Simulation summary

Within WC, a neutral H vacancy defect in LuSH (P4/nmm) (24 atoms/cell) (remark: doubtful: the moment doesn't fit the electron count, so bands are partly filled on this k-mesh) is found to have a net spin magnetization integrated over the cell of 0.784 μB and a largest single-site spin moment (m_max) of 0.131 μB. A neutral Nb vacancy defect (site 1 of 2) in LaScNb2O8 (I-4) (24 atoms/cell) was studied in PBEsol, where its net spin magnetization integrated over the cell equals 5 μB and its largest single-site spin moment (m_max) equals 0.820 μB. As substituting for S (site 2 of 2) in 4H-SnS2 (P63mc) (1 in 16) was studied in RPBE+D3 (remark: doubtful), where its net spin magnetization integrated over the cell equals 0.926 μB. A neutral Sb vacancy defect (next to 3 Se and 3 Te) in BiSbSeTe2 (Cm) (30 atoms/cell) was studied in PBE+D3(BJ) (remark: doubtful: the moment doesn't fit the electron count, so bands are partly filled on this k-mesh), where its net spin magnetization integrated over the cell equals 0.771 μB and its largest single-site spin moment (m_max) equals 0.050 μB. A neutral N vacancy defect (next to 1 Ge) in MgGeN2 (magnesium germanium nitride) (P3m1) (36 atoms/cell) was studied in vdW-DF2 (remark: doubtful), where its net spin magnetization integrated over the cell equals 0.008 μB and its largest single-site spin moment (m_max) equals 0.001 μB. Mg incorporated on the Li sublattice in ferroelectric lithium niobate (1/8 substitution) was studied in PBE (remark: doubtful), where its net spin magnetization integrated over the cell equals 0.333 μB and its largest single-site spin moment (m_max) equals 0.080 μB. Within revPBE+D3(BJ), Se substituting for I (3-fold site) in orthorhombic BaI2 (Pnma) (6.25% Se) is found to have a net spin magnetization integrated over the cell of 1 μB and a largest single-site spin moment (m_max) of 0.785 μB. Within HSE06, a neutral Li interstitial in Al2TeSe (R3m) (28-atom cell) (remark: doubtful) is found to have a net spin magnetization integrated over the cell of 1 μB. A neutral Pb vacancy defect in rock-salt lead telluride (Fm-3m) (32 atoms/cell) was studied in HSE06, where its net spin magnetization integrated over the cell equals 2 μB and its largest single-site spin moment (m_max) equals 0.076 μB. Within PBE, a neutral Zn-on-Te antisite (next to 1 Cd and 3 Zn) in CdZnTe2 (P3m1) (36-atom cell) (remark: doubtful) is found to have a net spin magnetization integrated over the cell of 0.250 μB and a largest single-site spin moment (m_max) of 0.024 μB. Within HSE06, a neutral Te vacancy in PbSnSTe (R3m) (28-atom cell) (remark: doubtful) is found to have a net spin magnetization integrated over the cell of 0.000 μB. Within r2SCAN0, B incorporated on the Si sublattice (next to 1 C) in SnSi2CGe2 (P3m1) (doped with 25% boron, biaxially strained by -2% in the ordered crystal's own (0001) plane) (remark: doubtful) is found to have a net spin magnetization integrated over the cell of 0.124 μB and a largest single-site spin moment (m_max) of 0.045 μB. Cu incorporated on the Pb sublattice in Pb2HfTiO6 (I4mm) (1/8 substitution) was studied in PBE, where its net spin magnetization integrated over the cell equals 1 μB and its largest single-site spin moment (m_max) equals 0.548 μB. Within PBE, Zn incorporated on the Al sublattice in In2GaAlN4 (Pm) (1/4 substitution) (remark: doubtful) is found to have a net spin magnetization integrated over the cell of 0.289 μB and a largest single-site spin moment (m_max) of 0.032 μB. Mn incorporated on the Li sublattice in tetragonal lithium indium oxide (1/8 substitution) was studied in PBEsol (remark: doubtful: the moment doesn't fit the electron count, so bands are partly filled on this k-mesh), where its net spin magnetization integrated over the cell equals 4.974 μB and its largest single-site spin moment (m_max) equals 4.421 μB. A neutral As vacancy defect in In4Sb3As (P-43m) (32 atoms/cell) was studied in PBEsol (remark: doubtful), where its net spin magnetization integrated over the cell equals 0.493 μB and its largest single-site spin moment (m_max) equals 0.023 μB. Within revPBE, a neutral Si vacancy (site 3 of 3) in ZrSi5C6 (R3) (24-atom cell) (remark: doubtful) is found to have a net spin magnetization integrated over the cell of 1.907 μB. Within PBEsol, Sn incorporated on the Al sublattice in LiAlO2 (lithium aluminate) (P4_12_12) (1/8 substitution) is found to have a net spin magnetization integrated over the cell of 0.926 μB and a largest single-site spin moment (m_max) of 0.116 μB. Within LDA, neutral K on the Sb site in K2SbNbO6 (Pmm2) (40 atoms/cell) (remark: doubtful: the moment doesn't fit the electron count, so bands are partly filled on this k-mesh) is found to have a net spin magnetization integrated over the cell of 1.652 μB and a largest single-site spin moment (m_max) of 0.241 μB. Within r²SCAN, a neutral Br vacancy defect in vacancy-ordered double perovskite cesium hexabromoplatinate (Fm-3m) (36 atoms/cell) is found to have a net spin magnetization integrated over the cell of 0.997 μB and a largest single-site spin moment (m_max) of 0.484 μB. Neutral Mg on the Se site in kieserite-type MgH2SeO5 (C2/c) (36 atoms/cell) was studied in vdW-DF-C09, where its net spin magnetization integrated over the cell equals 4 μB and its largest single-site spin moment (m_max) equals 0.923 μB. Bi incorporated on the Ca sublattice in SrCaTi2O6 (I-42m) (1/4 substitution) was studied in r²SCAN (remark: doubtful), where its net spin magnetization integrated over the cell equals 0.474 μB and its largest single-site spin moment (m_max) equals 0.046 μB. Ni substituting for Cr in CuCrS2 (R3m) (1 in 7) was studied in PBEsol (remark: doubtful), where its net spin magnetization integrated over the cell equals 15 μB and its largest single-site spin moment (m_max) equals 2.443 μB. A neutral P vacancy defect in InP (indium phosphide) (32 atoms/cell) was studied in PBEsol (remark: doubtful), where its net spin magnetization integrated over the cell equals 0.311 μB and its largest single-site spin moment (m_max) equals 0.013 μB. A neutral Sr vacancy (8-fold site) in Sr2SnS4 (Ama2) (28-atom cell) was studied in HSE03 (remark: doubtful: the k-mesh, or the interpolation on it, may be too coarse), where its net spin magnetization integrated over the cell equals 0.000 μB and its largest single-site spin moment (m_max) equals 0.131 μB. N incorporated on the S sublattice in defect chalcopyrite zinc thiogallate (1/20 substitution) was studied in r²SCAN, where its net spin magnetization integrated over the cell equals 1 μB and its largest single-site spin moment (m_max) equals 0.635 μB. Within revPBE+D3(BJ), a neutral Al vacancy defect (6-fold site) in Mg3Al2O6 (R3m) (44 atoms/cell) is found to have a net spin magnetization integrated over the cell of 3 μB and a largest single-site spin moment (m_max) of 0.418 μB. A neutral Zn vacancy defect (site 2 of 2) in MgZn2S3 (P3m1) (24 atoms/cell) was studied in PBEsol+D3(BJ) (remark: doubtful: the moment doesn't fit the electron count, so bands are partly filled on this k-mesh), where its net spin magnetization integrated over the cell equals 0.527 μB and its largest single-site spin moment (m_max) equals 0.065 μB. Within LDA, a neutral Mo vacancy defect (site 4 of 4) in Mo4SSe7 (P3m1) (36 atoms/cell) is found to have a net spin magnetization integrated over the cell of 0.031 μB and a largest single-site spin moment (m_max) of 0.008 μB. Within PBE, N incorporated on the Se sublattice in HfSe2 (hafnium diselenide) (P-3m1) (25% N doping, -0.5% biaxial strain in the (0001) plane) (remark: doubtful) is found to have a net spin magnetization integrated over the cell of 0.384 μB and a largest single-site spin moment (m_max) of 0.146 μB. A neutral Li vacancy defect in Li2MnF6 (lithium hexafluoromanganate(IV)) (P4_2/mnm) (36 atoms/cell) was studied in PBEsol+U, where its net spin magnetization integrated over the cell equals 11 μB and its largest single-site spin moment (m_max) equals 2.844 μB. Within LDA, a neutral In vacancy defect in InAlPAs (Pmm2) (32 atoms/cell) (remark: doubtful: the moment doesn't fit the electron count, so bands are partly filled on this k-mesh) is found to have a net spin magnetization integrated over the cell of 0.720 μB and a largest single-site spin moment (m_max) of 0.076 μB.